Benchmark for Cs2TeO3 (P321)

Lattice constant a. In the lab it is 6.79 Å. Calculations give 6.756 Å with DFT (PBEsol) and 6.797 Å with r2SCAN meta-GGA.

Lattice constant c. In the lab it is 7.972 Å. Calculations give 7.989 Å with r2SCAN meta-GGA and 7.869 Å with DFT (PBEsol).